Simulation summary

When Ba3ScTe5 (space group P63/mcm) is calculated with r2SCAN+rVV10, the calculated E$_{gap}$ is 0.00 eV.

When Cu5Si2S7 (space group Cc) is calculated with DFT-r2SCAN, the calculated E$_{gap}$ is 0.00 eV.

We ran DFT-HSE06 on a substitutionally disordered alloy of YMn0.75V0.25O3 (space group Pnma, No. 62) and found that its calculated E$_{gap}$ is 1.50 eV.

We ran r2SCAN+rVV10 on Sr3In2Bi4 (space group C2/c) and found that its calculated E$_{gap}$ is 0.00 eV.

When a random alloy of Ga1.25Sc0.75O3 (space group C2/m) is calculated with DFT-HSE06, the calculated E$_{gap}$ is 4.83 eV.

When a configurationally random alloy of ZnSe$_{0.111}$Te$_{0.889}$ (space group F$\bar{4}$3m) is calculated with DFT-HSE06, the calculated E$_{gap}$ is 2.22 eV.

We ran DFT-HSE06 on a configurationally random alloy of Mg$_{0.25}$Ni$_{0.75}$TiO$_{3}$ (space group R$\bar{3}$) and found that its calculated E$_{gap}$ is 4.34 eV.

We ran DFT-HSE06 on a configurationally random alloy of Sc$_{0.5}$Lu$_{0.5}$VO$_{4}$ (space group I4$_{1}$/amd) and found that its calculated E$_{gap}$ is 4.30 eV.

When a configurationally random alloy of Y$_{6}$W$_{0.75}$Te$_{0.25}$O$_{12}$ (space group R$\bar{3}$) is calculated with DFT-HSE06, the calculated E$_{gap}$ is 4.58 eV.

When a random alloy of Al0.75Ir0.25F3 (space group R-3c) is calculated with DFT-HSE06, the calculated E$_{gap}$ is 4.26 eV.

We ran DFT-HSE06 on a configurationally random alloy of LaRh$_{0.5}$Lu$_{0.5}$O$_{3}$ (space group Pnma) and found that its calculated E$_{gap}$ is 2.73 eV.

When o-MAX TiMo$_{2}$AlC$_{2}$ is calculated with DFT-r2SCAN, the calculated E$_{gap}$ is 0.00 eV.

When a random alloy of Si0.967W0.033C (space group F-43m) is calculated with DFT-HSE06, the calculated E$_{gap}$ is 0.59 eV.

When AgNiF5 (space group C2/c) is calculated with r2SCAN+U, the calculated E$_{gap}$ is 0.76 eV.

When carlfriesite (CaTe$_{3}$O$_{8}$) is calculated with DFT-r2SCAN, the calculated E$_{gap}$ is 2.92 eV.

We ran DFT-HSE06 on a configurationally random alloy of MgGe$_{0.5}$Si$_{0.5}$N$_{2}$ (space group Pna2$_{1}$) and found that its calculated E$_{gap}$ is 4.87 eV.